crystal, case, method, remark, result
aqueous cleavage of the Si-O bond of Si(OH)3-OPO(OH)2 (a cluster model of phosphosilicate glass) by HF together with H3O⁺, "explicit solvation by 3 extra waters, 1 molar etchant in preassociated form, associative channel", LC-ωPBE-D3(BJ)/SMD//B3LYP-D4, this method missed its lab check, "ΔG of the second intermediate vs. separated reactants (adduct, 25 °C) -13.6 kJ mol⁻¹"
Si-N bond scission by aqueous H3PO4 in Si(NH2)(OH)2-NH2 (a model cluster for Si3N4), "3 added explicit waters, c(etchant) = 1 mol/L, along the associative path", ωB97M-V/SMD//B3LYP-D4, this method missed its lab check, "ΔG of the second intermediate vs. separated reactants (adduct, 25 °C) -17.0 kJ mol⁻¹; ΔG(separated reactants → adduct IM3) at 25 °C -65.6 kJ mol⁻¹"